DFT results

At the PBEsol level, Zr5Sc [#189] shows a volume of 22.5 Å³/atom.
According to r2SCAN, Zn8S7Se [P3m1] has a volume of 20.0 Å³/atom.
At the LDA level, Zn2Mg2S3Se [#156] (under uniaxial strain of +1% in the [11-20] direction) shows a volume of 21.2 Å³/atom.
According to PET-OMAD-S (machine-learned potential), Zn3STe2 [#36] has a volume of 24.7 Å³/atom.
At the LDA level, Co2Ca2BSi [#71] (-2% (100) biaxial strain) shows a volume of 16.5 Å³/atom.
At the r2SCAN level, InAu3Sc4 [#166] shows a volume of 20.1 Å³/atom.
According to PBEsol, Zn2Cs [#74] has a volume of 35.9 Å³/atom.
At the r2SCAN level, Al4GaN2P3 [#119] (-1.6% (001) biaxial strain) shows a volume of 15.5 Å³/atom.
According to r2SCAN, Ca6ZrSe8 [Fm-3m] (+1.2% biaxial strain in the (111) plane) has a volume of 27.7 Å³/atom.
At the HSE06 level, Ga2ZnSe3S [#8] shows a volume of 23.5 Å³/atom.
At the PET-OMAD-S+D3(BJ) (machine-learned potential) level, TeSe2 [#5] (remark: doubtful: it relaxed to a cell whose proportions differ from the given one's by over 8%) shows a volume of 24.3 Å³/atom.
According to BEEF-vdW, Cd4Se3Te [#160] has a volume of 32.2 Å³/atom.
According to mBEEF, PtNiH6 [#148] has a volume of 7.9 Å³/atom.
At the SevenNet-l3i5 (machine-learned potential) level, PtRu3Sc2 [#166] shows a volume of 16.8 Å³/atom.
According to PBEsol, GaZn2AuBa [#107] has a volume of 21.5 Å³/atom.
At the r2SCAN+D4 level, Al4Ga2P3As3 [#156] shows a volume of 21.4 Å³/atom.
At the r2SCAN level, Fe4Si3Ge [#229] shows a volume of 10.5 Å³/atom.
At the r2SCAN+D3(BJ)-ATM level, In2Si [#140] shows a volume of 22.4 Å³/atom.
According to r2SCAN+rVV10, CrZr4 [#166] has a volume of 20.4 Å³/atom.
According to PET-OMAD-S (machine-learned potential), PtRu [#123] has a volume of 14.1 Å³/atom.
At the GFN1-xTB (tight binding) level, Al6GaP4As3 [#160] (+1% (11-20) biaxial strain) shows a volume of 21.9 Å³/atom.
At the PBEsol level, Fe3LiNa2O6 [#12] (remark: doubtful) shows a volume of 9.1 Å³/atom.
At the r2SCAN level, Ga4NP2As [Cm] (+2.4% biaxial strain in the (001) plane) shows a volume of 18.8 Å³/atom.
At the SevenNet-0 (machine-learned potential) level, AuCuBa2O4 [#123] shows a volume of 17.9 Å³/atom.